Compound  Symmetry  Method  Shear elastic modulus [GPa]  Young's modulus (Y) [GPa]
monoclinic Ge5P6Se5  Pm, monoclinic  r²SCAN+rVV10  12  32